Calculated properties

| compound | symmetry | case | theory | result | experiment |
|---|---|---|---|---|---|
| In1 N3 Zn3 | P6_3/mmc | - | r²SCAN | density 7.03 g/cm3; energy above the convex hull of competing phases 64 meV/atom; energy of cohesion 3.01 eV atom⁻¹; Fermi-level density of states 0.01 per eV per atom | - |
| Al1 Cr8 Cu2 S16 Sc1 | P-4m2 | - | r²SCAN | density 3.74 g/cm3; energy above the convex hull of competing phases 9 meV/atom; energy of cohesion 4.35 eV atom⁻¹ | - |
| Hf1 Sc1 Se5 Y1 | P2_1/c | - | r²SCAN+rVV10 | density 6.64 g/cm3; energy above the convex hull of competing phases 94 meV/atom; energy of cohesion 5.38 eV atom⁻¹ | - |
| Be6 N1 P3 | I-4m2 | - | r²SCAN | density 2.20 g/cm3; energy of cohesion 4.20 eV atom⁻¹ | - |
| AuBr (gold(I) bromide) | P4_2/ncm | no spin | r²SCAN+rVV10 | density 8.45 g/cm3; energy of cohesion 2.75 eV atom⁻¹ | AuBr (phase not stated): density = 7.9 g/cm³, cohesive energy = 122.3 kcal/mol (298 K) |
| Ge1 S4 | P2_1/c | no spin | r²SCAN+rVV10 | density 2.52 g/cm3; energy of cohesion 3.50 eV atom⁻¹ | - |
| YGaTiS5 | P-1 | no spin | r²SCAN+rVV10 | density 3.56 g/cm3; energy of cohesion 4.94 eV atom⁻¹ | - |
| Cs2Ba2Te3 | I4/mmm | - | r²SCAN | density 3.85 g/cm3; energy above the convex hull of competing phases 226 meV/atom; energy of cohesion 3.27 eV atom⁻¹ | - |
| La1 Nb6 O36 Sr3 Ta3 Te3 | P-3m1 | - | r²SCAN | density 5.67 g/cm3; energy above the convex hull of competing phases 141 meV/atom; energy of cohesion 6.01 eV atom⁻¹ | - |
| delafossite CuAlO2 | R-3m | - | r²SCAN+rVV10 | density 5.18 g/cm3; energy of cohesion 5.72 eV atom⁻¹ | density = 5.06 g/cm³ (delafossite) |
| Mn4O3(SO4) | P1 | - | r²SCAN+U | density 3.15 g/cm3; energy above the convex hull of competing phases 201 meV/atom | - |
| Ba3 Fe1 N4 Ti1 | C2/m | - | r²SCAN | density 5.31 g/cm3; energy above the convex hull of competing phases 24 meV/atom; energy of cohesion 4.88 eV atom⁻¹ | - |